[optB88-vdW//rev-vdW-DF2] dissociation step *CHCHC → *CHC + *CH on the (10-15) facet of Ru (remark: the same calculation in rev-vdW-DF2 missed its lab check): forward barrier E_a,fwd, referenced to the adsorbed reactant = 1.34 eV
[optB88-vdW//rev-vdW-DF2] elementary step CH3COH* + * → CH2COH* + H* on Rh(111) (remark: the same calculation in rev-vdW-DF2 missed its lab check): forward barrier E_a,fwd, referenced to the adsorbed reactant = 0.61 eV
[rev-vdW-DF2] the reaction SiHCH2CHCH2* → CH2CHCH2* + SiH* on Si-terminated IrSi(011) (axes b < a < c) (remark: this method missed its lab check): forward barrier E_a,fwd, referenced to the adsorbed reactant = 0.66 eV
[r²SCAN+rVV10//rev-vdW-DF2] the reaction CH2NH2* → CHNH2* + H* on Al-terminated Al3Ta(110) (remark: the same calculation in rev-vdW-DF2 missed its lab check): forward barrier E_a,fwd, referenced to the adsorbed reactant = 1.56 eV
[r²SCAN+rVV10//rev-vdW-DF2] fragmentation of surface-bound SiI2N(CH3)2 into surface-bound N(CH3)2 and SiI2 on the Si-terminated (021) plane of C49-type TiSi2 (a shortest, b longest) (remark: the same calculation in rev-vdW-DF2 missed its lab check; the saddle has no imaginary mode on a rigid slab; further bonds break past the saddle): forward barrier E_a,fwd, referenced to the adsorbed reactant = 0.41 eV
[rev-vdW-DF2] the reaction CH3CH* → CH3* + CH* on Al-terminated Al3Ti(110) (remark: this method missed its lab check): forward barrier E_a,fwd, referenced to the adsorbed reactant = 1.35 eV
[RPBE//rev-vdW-DF2] SiCl2I2* → SiClI2* + Cl* on the Si-terminated (10-11) surface of hexagonal MoSi2 (remark: an earlier saddle may be higher; the reactant is unbound in this method, so this means little): forward barrier E_a,fwd, referenced to the adsorbed reactant = 0.84 eV
[optB88-vdW//rev-vdW-DF2] the reaction AlCpI* → AlI* + (Cp)* on Al/Ir-terminated IrAl(110) (remark: the same calculation in rev-vdW-DF2 missed its lab check; DFT didn't follow the whole path): forward barrier E_a,fwd, referenced to the adsorbed reactant = 0.81 eV
[optB88-vdW//rev-vdW-DF2] *WBr3 → *WBr2 + *Br on t-WSi2(112) (tetragonal phase, Si-terminated) (remark: the same calculation in rev-vdW-DF2 missed its lab check): forward barrier E_a,fwd, referenced to the adsorbed reactant = 0.18 eV
[optB88-vdW//rev-vdW-DF2] the reaction Ta(NH2)(HF)* → Ta(NH2)* + HF* on N-terminated ε-TaN(10-11) (remark: the same calculation in rev-vdW-DF2 missed its lab check; freeing the products takes more than this barrier; a reactant or product has no intact minimum): forward barrier E_a,fwd, referenced to the adsorbed reactant = 0.20 eV
[rev-vdW-DF2] reaction cyclo[CH2CH2CH2CH2CH]* → cyclo[CH2CH2CH2CHCH]* + H* on Si-terminated CoSi2(111) (remark: this method missed its lab check): forward barrier E_a,fwd, referenced to the adsorbed reactant = 1.07 eV
[rev-vdW-DF2] elementary step CFCO* + * → CCO* + F* on Cu(111) (remark: this method missed its lab check): forward barrier E_a,fwd, referenced to the adsorbed reactant = 0.33 eV
[r²SCAN+rVV10//rev-vdW-DF2] decomposition of surface-bound BHOC(CH3)(CHC(CH3)(O)) to adsorbed acetylacetonate and adsorbed BH on molybdenum (321), acac: acetylacetonate (remark: the same calculation in rev-vdW-DF2 missed its lab check): forward barrier E_a,fwd, referenced to the adsorbed reactant = 0.37 eV
[rev-vdW-DF2] CH3C(C)CH(ads) → CH3CC(ads) + CH(ads) on TaSi2(10-12) with Si termination (remark: this method missed its lab check): forward barrier E_a,fwd, referenced to the adsorbed reactant = 1.61 eV
[rev-vdW-DF2] the reaction NiCl* → Ni* + Cl* on Al/Ni-terminated NiAl(110) precovered with 7.5 Al(CH3) per nm², 0.94 nm² cell (remark: this method missed its lab check on clean surfaces' barriers; the layer rearranges into a higher form than its reference, and a lower one may exist; an adsorbed state may be short-lived; the barrier may be too high, as the path starts above the reactants' lowest state; a reactant or product has no intact minimum): forward barrier E_a,fwd, referenced to the adsorbed reactant = 0.79 eV
[optB88-vdW//rev-vdW-DF2] elementary step CHCHCHCHC* + * → CCHCHCHC* + H* on Ir(211) (remark: the same calculation in rev-vdW-DF2 missed its lab check): forward barrier E_a,fwd, referenced to the adsorbed reactant = 0.41 eV